| compound | case | functional | remark | result |
|---|---|---|---|---|
| gas-phase protolysis MoHCp2F + HF → MoCp2F2 + H2 | - | ωB97M-V//ωB97X-D3(BJ) | this method missed its lab check on transition metals' reaction enthalpies | Δ_rH(298 K) -13.1 kJ/mol; reaction free energy ΔG at 100 °C and 1 bar -2.3 kJ/mol; reaction free energy ΔG at 200 °C and 1 bar 0.4 kJ/mol; reaction free energy ΔG at 300 °C and 1 bar 2.9 kJ/mol; reaction free energy ΔG at 400 °C and 1 bar 5.2 kJ/mol |
| the gas-phase protolysis Al(CH3O)2F + CH3OH → Al(CH3O)3 + HF | - | CCSD(T)//ωB97X-D3(BJ) | - | Δ_rH(298 K) 47.5 kJ/mol |
| gas-phase ligand exchange Al(CH3CH(CH3)O)(CH3)2 + GeH4 → AlH(CH3CH(CH3)O)(CH3) + GeH3CH3 | - | PW6B95-D3(BJ)//ωB97X-D3(BJ) | not checked against measurements | Δ_rH(298 K) 17.0 kJ/mol |
| gas-phase formation of Hf(CH₃)₂I₂ and Al(CH₃)₂I from Hf(CH₃)I₃ and Al(CH₃)₃ via ligand exchange | - | CCSD(T)//ωB97X-D3(BJ) | not checked against measurements | Δ_rH(298 K) 24.3 kJ/mol |
| the gas-phase protolysis Al(CH3)2Cl + CH3C(O)OH → Al(CH3C(O)O)(CH3)Cl + CH4 | - | PBE0-D3(BJ)//ωB97X-D3(BJ) | - | Δ_rH(298 K) -208.0 kJ/mol |
| the gas-phase protolysis Zr(OH)F3 + H2O → Zr(OH)2F2 + HF | - | PBE0-D3(BJ)//ωB97X-D3(BJ) | the same calculation in ωB97M-V missed its lab check on transition metals' reaction enthalpies | Δ_rH(298 K) 46.5 kJ/mol |
| bimolecular gas-phase abstraction step SiCl₃ + ReCl₅ → SiCl₄ + ReCl₄ | - | PW6B95-D3(BJ)//ωB97X-D3(BJ) | the same calculation in ωB97M-V missed its lab check on transition metals' reaction enthalpies; strong spin-orbit coupling is left out | Δ_rH(298 K) -183.9 kJ/mol |
| gas-phase oxidative addition Rh(MeCp) + SiH4 → RhH(MeCp)(SiH3) | - | PBE0-D3(BJ)//ωB97X-D3(BJ) | the same calculation in ωB97M-V missed its lab check on transition metals' reaction enthalpies; a species has a lower isomer | Δ_rH(298 K) -175.2 kJ/mol |
| gas-phase ligand exchange CoCl2 + Al(N(CH3)2)3 → Co(N(CH3)2)Cl + Al(N(CH3)2)2Cl | - | ωB97M-V//ωB97X-D3(BJ) | not checked against measurements | Δ_rH(298 K) 6.5 kJ/mol; reaction free energy ΔG at 100 °C and 1 bar -10.7 kJ/mol; reaction free energy ΔG at 200 °C and 1 bar -15.3 kJ/mol; reaction free energy ΔG at 300 °C and 1 bar -19.8 kJ/mol; reaction free energy ΔG at 400 °C and 1 bar -24.3 kJ/mol |
| gas-phase formation of BHBr₂ and GeH₃Br from BBr₃ and GeH₄ via ligand exchange | - | r2SCAN-D4//ωB97X-D3(BJ) | not checked against measurements | Δ_rH(298 K) -7.5 kJ/mol |
| gas-phase formation of SiI₂(CH₂CH₃)₂ and ZnH(C₂H₅) from SiHI₂CH₂CH₃ and Zn(C₂H₅)₂ via ligand exchange | - | CCSD(T)//ωB97X-D3(BJ) | not checked against measurements | Δ_rH(298 K) -35.8 kJ/mol |
| the gas-phase reaction CH2CNCCH → CHCNC + CH2 | - | ωB97M(2)//PBE0-D3(BJ) | not checked against measurements | Δ_rH(298 K) 396.5 kJ/mol |
| gas-phase formation of W(HCOO)Br₄ and HBr from WBr₅ and HCOOH by protonolysis | - | PBE0-D3(BJ)//ωB97X-D3(BJ) (ωB97X-V for some structures) | the same calculation in ωB97M-V missed its lab check on transition metals' reaction enthalpies; strong spin-orbit coupling is left out | Δ_rH(298 K) -3.7 kJ/mol |
| gas-phase formation of Zr(OH)₄ and HCl from Zr(OH)₃Cl and H₂O by protonolysis | - | CCSD(T)//ωB97X-D3(BJ) | the same calculation in ωB97M-V missed its lab check on transition metals' reaction enthalpies | Δ_rH(298 K) 38.9 kJ/mol |
| oxidative addition of CH₃CH₂I at the Rh centre of Rh(Me-amd)(CO)₂ in the gas phase to yield Rh(Me-amd)(C₂H₅)I(CO)₂ | Me-amd: N,N'-dimethylacetamidinate | PBE0-D3(BJ)//ωB97X-D3(BJ) | the same calculation in ωB97M-V missed its lab check on transition metals' reaction enthalpies; a species has a lower, rearranged form; the path may end in a higher isomer of the product | Δ_rH(298 K) -50.9 kJ/mol |
| Br + Ga(CH₃)₃ → HBr + Ga(CH₂)(CH₃)₂ (abstraction, gas phase) | - | ωB97M-V//ωB97X-D3(BJ) | - | Δ_rH(298 K) 57.0 kJ/mol; reaction free energy ΔG at 100 °C and 1 bar 45.1 kJ/mol; reaction free energy ΔG at 200 °C and 1 bar 41.3 kJ/mol; reaction free energy ΔG at 300 °C and 1 bar 37.4 kJ/mol; reaction free energy ΔG at 400 °C and 1 bar 33.3 kJ/mol |